Q: What does r²SCAN+D3(BJ) give for a free-standing 2D crystal of Sn2PtSSe5 (#8) (2L) (remark: doubtful)?
A: The electron effective mass m* is 0.67 m_0.

Q: What does rev-vdW-DF2 give for a free-standing 2D crystal of alpha-stannous selenide (#62) (2L)?
A: The electron effective mass m* is 0.14 m_0.

Q: What does r²SCAN+rVV10 give for Sc2Ge2S5 (#164)?
A: The electron effective mass m* is 0.40 m_0.

Task: estimate the PBEsol result for Cs2O (Fm-3m).
Answer: electron effective mass m* 0.33 m_0

Q: What does PBE give for Sn3Ge6SeS5Te3 (#157)?
A: The electron effective mass m* is 0.32 m_0.

Q: What does PBE+D3(BJ) give for a sheet of InGaSe2 (P3m1) (1 layer)?
A: The electron effective mass m* is 0.16 m_0.

Q: What does PBE+D3(BJ) give for a sheet of Al2SeS (P63mc) (1 layer) (remark: doubtful)?
A: The electron effective mass m* is 0.55 m_0.

Task: estimate the PBEsol result for RbAlO2 (rubidium aluminate) (#33).
Answer: electron effective mass m* 0.38 m_0

Task: estimate the PBE result for HfZrTi2S8 (#3) (remark: doubtful).
Answer: electron effective mass m* 0.76 m_0

Q: What does LDA give for a sheet of In6TeSSe4 (Cm) (1 layer)?
A: The electron effective mass m* is 0.17 m_0.

Task: estimate the r²SCAN+D3(BJ) result for a free-standing 2D crystal of GaTe (gallium monotelluride) (#160) (2L).
Answer: electron effective mass m* 0.27 m_0

Task: estimate the PBE+D3(BJ) result for a sheet of Ga2SeS (P3m1) (3 layers).
Answer: electron effective mass m* 0.18 m_0

Task: estimate the PBEsol result for Ta2NbVO10 (#6).
Answer: electron effective mass m* 0.79 m_0

Q: What does PBEsol+D3(BJ) give for InGa2AlO6 (#146)?
A: The electron effective mass m* is 0.22 m_0.

Q: What does PBE+D3(BJ) give for a sheet of WMoTe4 (C2/m) (3 layers) (remark: doubtful)?
A: The electron effective mass m* is 0.48 m_0.

Task: estimate the PBE result for Ge2Se3S (#5).
Answer: electron effective mass m* 0.55 m_0